Simulation summary

crystal	symmetry	system	method	remark	result
β-ZrF4 (100) facet	-	reaction ZrCl4* → Zr vacancy + ZrCl4(g) at a top Zr atom (originally bonded to 6 F), 1.54 nm² supercell	HSE06-D3(BJ)//r2SCAN+rVV10	not checked against measurements; a state may be metastable	energy cost of releasing the etch product from the surface into the gas phase 2.06 eV
amorphous Ga-Zn-O with Ga:Zn = 5:1	-	Ga atom (neighbours O at 1.81, 1.84 and 1.86 Å; nearest metal Ga at 2.84 Å; 1.73 Å from the defect) with the most spin in its sphere at an O vacancy (charge +1; the missing O was bonded to 3 Ga; nearest metals Ga at 1.7 Å, Ga at 1.7 Å, Ga at 1.9 Å, Ga at 3.2 Å and Zn at 3.3 Å)	r2SCAN meta-GGA	a learned potential made the glass; this form is never the stable one in HSE06	s-orbital spin population in the atom's PAW sphere 0.086 electrons; p-orbital spin population in the atom's PAW sphere 0.095 electrons; d spin density integrated over the atom's PAW sphere 0.009 electrons
second transition state in the aqueous cleavage of the Si-N bond of Si(OSiH3)(NH2)2-NHSiH3 (a cluster model of silicon oxynitride) by water	-	3 further explicit waters, in pure water, associative path; at this point: H transfer	B3LYP-D4/C-PCM	-	d(Si–N) for the bond to the leaving group 1.912 Å; magnitude of the imaginary frequency ν‡ 886 1/cm
a-InGaZnO4 (cooling rate 3 K/ps)	-	Ga atom (bonded to 4 O; 3.03 Å from the defect) (the lower in coupling of 2 such) at an O vacancy (charge +2; the missing O was bonded to 1 In, 1 Ga and 1 Zn; nearest metals Zn at 2.3 Å, Zn at 2.8 Å, Ga at 3.0 Å, Ga at 3.0 Å and In at 3.2 Å)	r2SCAN meta-GGA	such values missed their lab check; a learned potential made the glass	gallium-71 quadrupolar coupling C_Q 11.0 MHz; ηQ 0.71
polar o-ZrO2 with 6.25% of the cations replaced by Ge	-	(001)-oriented film at -3% epitaxial strain, biaxial, one Zr30Ge2O64 special quasirandom structure, uniform switching through the t-phase	r2SCAN+rVV10	-	mean anion displacement relative to the cations 0.561 Å; path-averaged effective charge of an anion -2.04 e
the gas-phase dissociation CaH2⁻ → CaH⁻ + H	-	-	ωB97M-V//ωB97X-D3(BJ)	not checked against measurements	dissociation energy (T = 0 K) 2.28 eV
nitrogen on the oxygen site with added hydrogen near the interface of a-Al2O3 on a-InGaZnO4	-	2.7 Å into the a-InGaZnO4 from interface 2	HISS	one site in one model; shallow levels aren't counted; includes a wider rearrangement of the stack; its depth differs with its charge	stable charge state at the VBM of amorphous InGaZnO4 4 e; charge state of lowest formation energy at the conduction band minimum of amorphous InGaZnO4 0.00 e
Cl–Si(100)(2×1) with one Si–Cl bond per dimer atom	-	Ru atom (bonded to 4 O) of intact adsorbed RuO4, surface coverage 0.85 nm⁻²	r2SCAN on r2SCAN+rVV10 geometries	at best metastable, as a reacted form is lower; a bond of the surface opens	initial-state Bader charge of Ru (no core hole) 1.88 e
elementary step CH2* + * → CH* + H* on tetragonal MoSi2(112) with Si termination	-	-	harmonic transition-state theory on r2SCAN+rVV10//rev-vdW-DF2	the same calculation in rev-vdW-DF2 missed its lab check on barriers; the surface itself rearranges	common logarithm of the rate constant of the back reaction in s⁻¹ per site, at 300 °C and unit coverages 2.9
non-crystalline TiO2	-	reaction Ti-O + NH3 → Ti-NH2 + H-O of one molecule with one Ti-O bond, min. found across such bonds	r2SCAN+rVV10	this method missed its lab check on reaction energies; a learned potential made the glass; the search is unsure in glasses with a metal; the attacked bond doesn't fully break	overall reaction energy from the free gas molecule and guest-free glass to the product (negative if downhill) -0.34 eV
pair of neutral Si and Mn atoms in vacuum	-	state: lowest found, ratio: interaction energy / unscreened nuclear repulsion energy	scalar-relativistic r2SCAN	not checked against measurements	screening function at an interatomic distance of 1.6 Å 0.000767; screening function at an interatomic distance of 1.8 Å -0.000234; screening function at an interatomic distance of 2 Å -0.000785
the reaction Ta(CH3O)N* → Ta(CH3O)* + N* on N-terminated ε-TaN(10-11)	-	-	harmonic transition-state theory on optB88-vdW//rev-vdW-DF2	the same calculation in rev-vdW-DF2 missed its lab check on barriers; the saddle has no imaginary mode on a rigid slab	log10 of the forward rate coefficient in s⁻¹ at 200 °C -0.4; log10 of the forward rate coefficient in s⁻¹ at 300 °C 1.9; log10 of the forward rate coefficient in s⁻¹ at 400 °C 3.5; common logarithm of the rate constant of the back reaction in s⁻¹ per site, at 300 °C and unit coverages 9.2
precursor complex for gas-phase formation of WO(CH3O)(OH)Cl2 by addition of WO2Cl2 and CH3OH	-	in the singlet electronic state	ωB97M-V//ωB97X-D3(BJ)	not checked against measurements	enthalpy minus the summed enthalpies of the isolated reactants, all at 298 K -53.7 kJ/mol
hydroxylated bixbyite In2O3(111), with 3.4 bridging OH per nm²	-	C atom (in C3H9Si; bonded to 3 H and Si; one of 3 alike) of the adsorbed product of the step O-H* + SiMe3(NMe2) → O-SiMe3* + HNMe2, coverage 0.56 per nm²	HSE06 ΔSCF on r2SCAN+rVV10 geometries	its lab check passed, but had no case like this; the product may have lower forms	EB(C 1s) (adsorbate-free surface E_vac = 0, calibrated to one experimental line) 288.55 eV
B4V3	No. 71	-	RPBE	not checked against measurements	(ħω_p,a)² 25.7 eV²; ħ²ω_p² (Drude, E ∥ b) 20.8 eV²; cc component of the squared intraband plasma frequency, (ħω_p,cc)² 21.9 eV²
isolated slab with 6 metal-atom layers built from bulk ferroelectric Pca21 ZrO2 in the (001) orientation	-	P along c, adsorption of 1 NH2⁻ on the P+ surface and 1 H⁺ on the P− surface per 27 Å²	r2SCAN+rVV10	not checked against measurements; sensitive to the arrangement of H	vacuum level difference between the polar faces (positive minus negative) -1.36 eV
the gas-phase dissociative electron attachment e⁻ + IrF3Cl → IrF3 + Cl⁻	-	-	CCSD(T)//ωB97X-D3(BJ)	not checked against measurements	minimum energy thermochemically required for the reaction at 0 K -0.69 eV
antipolar Pbca-HfO2 with 6.25% of the host cations replaced by scandium and 6.25% by niobium	-	stress-free, Hf28Sc2Nb2O64 SQS supercell, one configuration	HSE06 on r2SCAN+rVV10 geometries	not checked against measurements	theoretical VBM–CBM gap (counting any defect levels) 4.72 eV
antipolar orthorhombic Pbca Hf0.5Zr0.5O2	-	stress-free, Hf16Zr16O64 SQS supercell, one configuration	r2SCAN meta-GGA	-	pseudocubic short-axis length 5.026 Å; pseudocubic lattice parameter bpc, with apc ≤ bpc ≤ cpc 5.080 Å; longest pseudocubic lattice parameter 5.249 Å
an isolated pair of neutral Ga and Ru atoms	-	lowest electronic state found, positive if the Ru end is positive	scalar-relativistic r2SCAN	-	dipole moment at R = 2.2 Å 0.95 D
reaction SiI3N(C(CH3)(NCH3))(CH3)* → SiI2N(C(CH3)(NCH3))(CH3)* + I* on Sc/Si-terminated ScSi(010) (axes c < a < b)	-	-	r2SCAN+rVV10//rev-vdW-DF2	the same calculation in rev-vdW-DF2 missed its lab check; it probably has a faster way to split; no saddle, as the path falls straight to the products; a reactant or product has no intact minimum; further bonds break past the saddle	highest energy on the proposed pathway, relative to the vapour-phase reactant -2.23 eV
Ga-doped polar orthorhombic Hf0.5Zr0.5O2 (Pca2₁) with Ga on 6.25% of cation sites and charge-compensating vacancies on 1.56% of O sites	-	(001) film, biaxial strain ε = 0%, one quasi-random cation arrangement in a Hf15Zr15Ga2O63 cell	r2SCAN+rVV10	not checked against measurements	εr^S (static, mean) 24.5; film k value (static, out-of-plane, fixed strain) 28.0; mean electronic dielectric constant 4.83; κ along the long axis a (static, fixed strain) 20.2; strain-clamped static dielectric constant εbb 25.2; static k value along the polar c axis at fixed strain 28.0
amorphous InGaZnO_x (In/Ga/Zn molar ratio 1/1/4)	-	In atom (bonded to 6 O; 3.96 Å from the defect) at an O vacancy (charge +2; the missing O was bonded to 1 In, 1 Ga and 1 Zn; nearest metals In at 2.2 Å, Zn at 2.3 Å, Ga at 2.8 Å, Zn at 3.1 Å and Zn at 3.4 Å)	LAK on r2SCAN geometries	such values missed their lab check, which had only other elements; a learned potential made the glass	¹¹⁵In quadrupolar coupling constant C_Q 151 MHz
gas-phase reaction Ga(acac) + H2O → Ga(OH) + Hacac	-	acac: acetylacetonato	r2SCAN-D4//ωB97M-V	not checked against measurements; the saddle lies below the separated products; the barrier from the reactants' complex may be much higher	enthalpy of activation at 298 K (one step, relative to separated reactants) 2.8 kJ/mol